alpha-CaF2, Ga in an interstitial position, at the energy minimum of the migration path by r2SCAN meta-GGA (remark: depends on the cell's size; an unsure charge correction; not checked against measurements) => charge-state +3 relaxation volume, Fermi level pinned to the valence band edge 31.1 Å³, relaxation volume of the defect with charge +3, electron chemical potential at the CBM 63.3 Å³
tetragonal GeO2, Ge-site Nb neighboring a Ge monovacancy, at the energy minimum of the migration path by r2SCAN meta-GGA (remark: a rival form or path lies close; not checked against measurements) => charge-state -3 relaxation volume, Fermi level pinned to the valence band edge 15.0 Å³, relaxation volume of the defect with charge -3, electron chemical potential at the CBM -9.6 Å³
quartz (SiO2) (space group P3221), Si-site B neighboring K in an interstitial position, most favourable atomic arrangement for each defect charge by HSEsol (remark: not checked against measurements) => charge-state +1 relaxation volume, Fermi level pinned to the valence band edge 36.2 Å³, relaxation volume of the defect with charge +1, electron chemical potential at the CBM 52.9 Å³
zinc-blende GaAs (space group F-43m), Cu on Ga's site next to Si on As's site, in its lowest form at each charge by r2SCAN meta-GGA => charge-state -1 relaxation volume, Fermi level pinned to the valence band edge -7.6 Å³, relaxation volume of the defect with charge -1, electron chemical potential at the CBM -25.3 Å³, strain derivative of the defect formation energy, dE_f/dε, for biaxial tension in the (001) plane, q = -1, E_F at the VBM 39 meV/%, strain sensitivity of the defect formation energy under [110] uniaxial tensile stress, signed minimum over orientations (q = -1, Fermi level at VBM) -25 meV/%, strain coefficient of the formation energy (tension positive) for uniaxial loading along [110] with free lateral relaxation, most positive over orientations, charge -1, Fermi level at E_V 64 meV/%
wurtzite GaN (space group P63mc), Mg on Ga's site next to Zn on Ga's site, in its lowest form at each charge by HSE06 hybrid DFT (remark: the pair may not be bound; not checked against measurements) => charge-state -2 relaxation volume, Fermi level pinned to the valence band edge 5.7 Å³, relaxation volume of the defect with charge -2, electron chemical potential at the CBM -6.5 Å³, strain derivative of the defect formation energy, dE_f/dε, for biaxial tension in the (001) plane, q = -2, E_F at the VBM -75 meV/%, strain sensitivity of the defect formation energy under [100] uniaxial tensile stress, signed minimum over orientations (q = -2, Fermi level at VBM) -26 meV/%, strain coefficient of the formation energy (tension positive) for uniaxial loading along [100] with free lateral relaxation, most positive over orientations, charge -2, Fermi level at E_V -24 meV/%
beta-Ga2O3 (space group C2/m), Li on Ga's site next to Sn on Ga's site, in its lowest form at each charge by DD-r²SCAN (remark: not checked against measurements) => charge-state +1 relaxation volume, Fermi level pinned to the valence band edge 8.7 Å³, relaxation volume of the defect with charge +1, electron chemical potential at the CBM 15.9 Å³
zinc-blende InP (space group F-43m), In-site Mg neighboring P-site N, most favourable atomic arrangement for each defect charge by DD-r²SCAN => charge-state -1 relaxation volume, Fermi level pinned to the valence band edge -29.3 Å³, relaxation volume of the defect with charge -1, electron chemical potential at the CBM -43.4 Å³, strain derivative of the defect formation energy, dE_f/dε, for biaxial tension in the (001) plane, q = -1, E_F at the VBM 118 meV/%, strain sensitivity of the defect formation energy under [110] uniaxial tensile stress, signed minimum over orientations (q = -1, Fermi level at VBM) 57 meV/%, strain coefficient of the formation energy (tension positive) for uniaxial loading along [110] with free lateral relaxation, most positive over orientations, charge -1, Fermi level at E_V 60 meV/%
HfSi2 (space group Cmcm), interstitial O next to a vacancy of Hf by r2SCAN meta-GGA (remark: another form may be the real one; another form has nearly the same energy) => defect relaxation volume (216-site supercell) 0.4 Å³, distance from the point-defect atom to the closest silicon atom 1.68 Å, distance from the O defect atom to the center of the vacant site 1.69 Å, Bader charge on the O point-defect atom -1.69 e